Simulation summary

RPBE ΔSCF on r²SCAN+rVV10 geometries gives a C atom (bonded to 3 H and As; one of 3 alike) of intact adsorbed AsMe3 on bare Cu(111) slab (adsorbed at a surface density of 1.14 × 10¹⁴ per cm²) (remark: not checked against measurements; the hole is probably overscreened in this small cell) a core-level C 1s binding-energy shift (relative to C bonded to 3 H and As in gaseous AsMe3, after adding the adsorbate-free surface's work function) of -0.68 eV. PBEsol ΔSCF on r²SCAN+rVV10 geometries gives a C atom (bonded to 3 H and Pt; C-Pt 2.12 Å) of intact adsorbed Pt(MeCp)Me3 on structurally distorted (100)-oriented cubic TaN with a bare surface (adsorbed at a surface density of 0.65 × 10¹⁴ per cm²) (remark: not checked against measurements; the thin slab distorts; the surface is metastable, as it has a lower form; partly dissociated, with a bond stretched by over 18%; the slab is probably too thin, so it may be 0.4 eV off) a C 1s binding energy plus the adsorbate-free surface's work function, minus the 1s binding energy of C bonded to 3 H and Pt in gas-phase Pt(MeCp)Me3 of -2.03 eV. r²SCAN ΔSCF on r²SCAN+rVV10 geometries predicts that a C atom (in CH3; bonded to 3 H, and to Ga of the surface) of the adsorbed product of the step AlMe3 → AlMe2* + Me* on bare GaAs(110) (coverage 0.74 per nm²) (remark: not checked against measurements; the product may have lower forms) has a shift in C 1s binding energy from that of C bonded to 3 H and Al in gaseous trimethylaluminum (TMA) of -1.50 eV, a C 1s XPS binding energy shift due to initial-state effects, relative to C attached to 3 H and Al in trimethylaluminum (TMA) vapor of 0.70 eV and a final-state (screening) contribution to the C 1s core-level shift relative to C bonded to 3 H and Al in gaseous AlMe3 of -2.20 eV. HSE06 ΔSCF on r²SCAN+rVV10 geometries predicts that a C atom (in C3H9Si; bonded to 3 H and Si; one of 3 alike) of reacted SiMe3Cl (split into C3H9Si (on O) and Cl (on Al)) on hydroxylated (0001)-oriented α-Al<sub>2</sub>O<sub>3</sub> slab with 5.1 singly coordinated and 5.1 bridging OH groups per nm² (adsorbed at a surface density of 0.73 × 10¹⁴ per cm²) (remark: not checked against measurements; other products may be lower) has a C 1s binding energy minus that of C bonded to 3 H and one Si in Si(CH3)3Cl gas of 0.36 eV. PBEsol ΔSCF on HSE06 geometries gives a C atom (bonded to 4 Si at 1.86 to 1.90 Å; 3.2 Å from the defect's centre; 0.7 Å into the 4H-SiC from the interface at the C face (000-1) of 4H-SiC) at Si on C's site (charge 0; 0.4 Å into the 4H-SiC from the interface at the C face (000-1) of 4H-SiC) in a stack of 4H-SiC with SiO<sub>2</sub> films on its polar faces (remark: atoms' shifts narrowly missed their lab check; one small model of the interface) an E<sub>B</sub>(C 1s, with defect) − E<sub>B</sub>(C 1s, same atom without defect) of -0.02 eV, a C 1s binding-energy shift excluding final-state screening, vs. the same atom with no defect of 0.06 eV and a final-state contribution to the C 1s core-level shift relative to the same atom without the defect of -0.08 eV. HSE06 ΔSCF on r²SCAN+rVV10 geometries gives a C atom (bonded to 3 H and N; one of 8 alike) of intact adsorbed Hf(NMe2)4 on bare Si0.5Ge0.5(100), with buckled dimers (p(2×2)) (coverage 0.82 per nm²) (remark: not checked against measurements; one random arrangement of the alloy; a bond of the surface opens) a C 1s CLS referenced to C bonded to 3 H and N in free Hf(NMe2)4, average of 8 like atoms of -0.09 eV. PBEsol ΔSCF on r²SCAN+rVV10 geometries predicts that a C atom (bonded to H, 2 C and Ru, and to Mo of the surface) of intact adsorbed Ru(EtCp)2 on bare Mo(110) (coverage 0.89 per nm²) (remark: not checked against measurements; partly dissociated, with a bond stretched by over 18%) has a ΔE<sub>B</sub>(C 1s) after adding the work function Φ of the adsorbate-free surface, relative to C bound to H, 2 C and Ru in gaseous (EtCp)2Ru (1.43, 1.43 and 2.18 Å from its non-H neighbors) of -0.89 eV. r²SCAN ΔSCF on r²SCAN+rVV10 geometries predicts that a C atom (bonded to H and 2 C; one of 3 alike) of intact adsorbed pyridine on bare (-111) surface of monoclinic HfO<sub>2</sub> (adsorbed at a surface density of 0.76 × 10¹⁴ per cm²) (remark: not checked against measurements) has a core-level C 1s binding-energy shift relative to C bonded to H and 2 C in gaseous pyridine, a mean over 3 such atoms of 0.10 eV, an initial-state part of the C 1s shift (relative to C bonded to H and 2 C in gaseous pyridine, a mean over 3 such atoms) of 1.22 eV and a final-state (screening) part of the C 1s shift (relative to C bonded to H and 2 C in gaseous pyridine, a mean over 3 such atoms) of -1.12 eV. RPBE ΔSCF on r²SCAN+rVV10 geometries predicts that a C atom (bonded to 3 H and B, and to Ni of the surface) of intact adsorbed BMe3 on bare Pnma-NiSi(010) (shortest cell edge along b) (adsorbed at a surface density of 0.89 × 10¹⁴ per cm²) (remark: not checked against measurements; the thin slab distorts; the surface is metastable, as it has a lower form) has a core-level C 1s binding-energy shift (relative to C bonded to 3 H and B in gaseous BMe3, after adding the adsorbate-free surface's work function) of -1.25 eV. PBEsol ΔSCF on r²SCAN+rVV10 geometries predicts that a C atom (in C5H7O2; bonded to O and 2 C; one of 2 alike) of reacted acetylacetone (enol) (split into C5H7O2 (on Sn) and H (on O)) on clean rutile SnO<sub>2</sub>(110) surface (adsorbed at a surface density of 0.78 × 10¹⁴ per cm²) (remark: not checked against measurements; other products may be lower; less sure, as electrons probably drifted into a level that the hole pulls down) has a C 1s core-level shift (CLS) vs. C bonded to O and 2 C in gas-phase Hacac (C–O 1.25 Å, C–C 1.43–1.50 Å) of -0.14 eV. r²SCAN ΔSCF on r²SCAN+rVV10 geometries predicts that a C atom (bonded to H, 2 C and Ru; one of 4 alike) of intact adsorbed tricarbonyl(1,3-cyclohexadiene)ruthenium on clean RuAl(110) (adsorbed at a surface density of 1.00 × 10¹⁴ per cm²) (remark: not checked against measurements) has a core-level C 1s binding-energy shift (relative to C bonded to H, 2 C and Ru in gaseous Ru(chd)(CO)3, a mean over 4 such atoms, after adding the adsorbate-free surface's work function) of -1.98 eV, an initial-state part of the C 1s shift (relative to C bonded to H, 2 C and Ru in gaseous Ru(chd)(CO)3, a mean over 4 such atoms, after adding the adsorbate-free surface's work function) of 0.34 eV and a final-state (screening) part of the C 1s shift (relative to C bonded to H, 2 C and Ru in gaseous Ru(chd)(CO)3, a mean over 4 such atoms, after adding the adsorbate-free surface's work function) of -2.32 eV. r²SCAN ΔSCF on r²SCAN+rVV10 geometries predicts that a C atom (bonded to N and 3 C; C-N 1.44 Å, C-C 1.54 Å) of intact adsorbed W(NtBu)2(NMe2)2 on clean (001)-oriented C54 TiSi<sub>2</sub> surface (adsorbed at a surface density of 0.64 × 10¹⁴ per cm²) (remark: not checked against measurements; the thin slab distorts; the surface is metastable, as it has a lower form; partly dissociated, with a bond stretched by over 18%; a bond of the surface opens) has a core-level C 1s binding-energy shift (relative to C bonded to N and 3 C in gaseous W(NtBu)2(NMe2)2, after adding the adsorbate-free surface's work function) of -1.03 eV, an initial-state part of the C 1s shift (relative to C bonded to N and 3 C in gaseous W(NtBu)2(NMe2)2, after adding the adsorbate-free surface's work function) of 0.60 eV and a final-state (screening) part of the C 1s shift (relative to C bonded to N and 3 C in gaseous W(NtBu)2(NMe2)2, after adding the adsorbate-free surface's work function) of -1.63 eV. HSE06 ΔSCF on r²SCAN+rVV10 geometries gives a C atom (in C3H9Si; bonded to 3 H and Si; one of 3 alike) of the adsorbed product of the step SiMe3(NMe2) → SiMe3* + NMe2* on β-Ga<sub>2</sub>O<sub>3</sub> (010) surface without adsorbates (adsorbed at a surface density of 0.73 × 10¹⁴ per cm²) (remark: not checked against measurements; the surface is metastable, as it has a lower form; the product may have lower forms) a C 1s core-electron binding energy (CEBE) relative to that of C with 3 H and one Si as bonded neighbours in the free Me3SiNMe2 molecule of 0.28 eV. PBEsol ΔSCF on r²SCAN+rVV10 geometries gives a C atom (in C10H28GeO2SbSi2; bonded to 3 H and C; one of 2 alike) of the adsorbed product of the step O-Ge(OEt)3* + Sb(SiMe3)3 → O-Ge(OEt)2(Sb(SiMe3)2)* + SiMe3(OEt) (earlier: Ge(OEt)4 binds at O-H and loses OEt as EtOH) on α-cristobalite SiO2(101) with 4.9 single silanols per nm² (coverage 0.61 per nm²) (remark: not checked against measurements; the product may have lower forms; less sure, as electrons probably drifted into a level that the hole pulls down) a core-level C 1s binding-energy shift (relative to C bonded to 3 H and C in gaseous Ge(OEt)4) of -0.12 eV. HSE06 ΔSCF on r²SCAN+rVV10 geometries predicts that a C atom (in C12H30N3Ti; bonded to 3 H and C; one of 6 alike) of the adsorbed product of the step O-H* + Ti(NEt2)4 → O-Ti(NEt2)3* + HNEt2 on hydroxylated anatase TiO2(001), with 4.7 terminal OH per nm² (coverage 0.78 per nm²) (remark: not checked against measurements; the real surface's full reconstruction is left out; the product may have lower forms) has a core-level C 1s binding-energy shift (relative to C bonded to 3 H and C in gaseous Ti(NEt2)4) of -0.18 eV. HSE06 ΔSCF on r²SCAN+rVV10 geometries gives a C atom (in C5HF6O2; bonded to 3 F and C; one of 2 alike) of reacted hexafluoroacetylacetone (enol) (split into C5HF6O2 (on Zr) and H (on O)) on ZrO<sub>2</sub>(-111) (monoclinic, hydroxylated, bridging OH at 4.5 nm⁻²) (adsorbed at a surface density of 0.75 × 10¹⁴ per cm²) (remark: not checked against measurements; other products may be lower) a core-level C 1s binding-energy shift relative to C bonded to 3 F and C in gaseous Hhfac, a mean over 2 such atoms of -1.45 eV.